Computed values

| formula | symmetry | functional | result |
|---|---|---|---|
| Ni3CuGe2 | Imma | DFT-r2SCAN | absorption of a small sphere in water (400 to 700 nm) 20 μm²/μm³; absorption of a small sphere in water (700 to 1350 nm) 6.8 μm²/μm³ |
| Tl2Sc2PaSe6 | C2/m | r²SCAN+rVV10 | nearest neighbours (Sc–Se) 2.73 Å; nearest neighbours (Pa–Se) 2.84 Å; nearest neighbours (Tl–Se) 3.25 Å |
| Mo$_{12}$Al$_{3}$Si | Pmmm | DFT-r2SCAN | reflectance (450 nm) 56 %; reflectance (550 nm) 59 %; reflectance (633 nm) 59 %; reflectance (650 nm) 59 % |
| PtAgAu | C2/m | DFT-r2SCAN | interband ε2 (3 eV) 11; interband ε2 (5 eV) 5.2 |